Compound, Space group, System, Method, Remark, Result
rhombohedral Ir4Cu, R-3m, -, r²SCAN, -, magnetic moment 0.00 μB per atom
triclinic CuRu2V3O12, P-1, -, r2SCAN+U, the magnetic order is undecided, magnetic moment 0.22 μB per atom
delafossite CuGaO2, R-3m, (01-12) surface, r²SCAN, -, E_surf 0.86 J m⁻²
monoclinic AuGeAs, C2, -, r2SCAN+rVV10, -, density ρ 8.95 g/cm^3; formation energy with respect to competing phases 36 meV per atom; crystal binding energy relative to isolated atoms 3.72 eV/atom
tetragonal RbLa2Ti2NbO10, P4mm, -, r²SCAN, -, calculated lowest direct bandgap 2.40 eV
K2PdO2, Immm, -, "PBEsol, with HSE06's band energies", -, electron transport lifetime τtr 2 fs; magnitude of the Seebeck coefficient at an electron concentration of 10¹⁸ cm⁻³ in that model 710 μV K⁻¹; conduction-band density-of-states mass from the HSE06 band structure 10.54 m0; n-type weighted mobility μn(md*/m0)^(3/2) 54 cm2/V·s
orthorhombic InBr2, Pnna, -, "AMSET without the carriers' screening of phonons (r2SCAN's bands fitted to HSE06's, with spin-orbit coupling)", -, "hole mobility at 600 K (AMSET) 0.0 cm2/V·s; maximum p-type power factor at 600 K from AMSET 0.6 μW/(cm K²); thermoelectric power from AMSET for 10¹⁹ holes/cm³ at 600 K 480 μV K⁻¹; ZT_max (p-type, T = 600 K, κph assumed) 0.04; hole drift mobility along the second-best axis at T = 600 K from AMSET 0.0 cm2/V·s; 1/τ_POP (holes, pure crystal, 600 K) 1674.5 per ps"
tetragonal AgCuCdSiTe4, I-4, -, r2SCAN+rVV10, -, "a-axis lattice thermal conductivity at room temperature (r2SCAN, phonon BTE) 2.10 W/m-K; κ_lat,b (300 K, BTE, r2SCAN) 2.10 W/m-K; c-axis lattice thermal conductivity at room temperature from the Boltzmann transport equation with r2SCAN 1.75 W/m-K; phonon mean free path at 50% cumulative lattice thermal conductivity at room temperature (BTE, r2SCAN) 89.0 nm; average lattice thermal conductivity κL at room temperature without isotope scattering (Boltzmann transport equation, r2SCAN) 2.01 W/m-K; 4-phonon to total scattering rate ratio for heat-carrying modes (phonon BTE, r2SCAN, 300 K) 20.0 %"